First-principles data

GeSe2 (amorphous), one Kr atom, at the bottleneck of one simulation cell, centered 2 Å from the nearest atom of the unperturbed glass, shortest guest–host contact Kr···Se 3.25 Å | r2SCAN+rVV10 (remark: a learned potential made the glass; one of the path's saddles is unconfirmed, so the barrier may be too low) | length of the hop over the barrier: 6.7 Å | largest net move of an atom of the glass in the hop over the barrier: 0.8 Å | barrier of that single hop from its shallower side (at coarser settings): 0.13 eV | barrier of that single hop from its deeper side (at coarser settings): 1.09 eV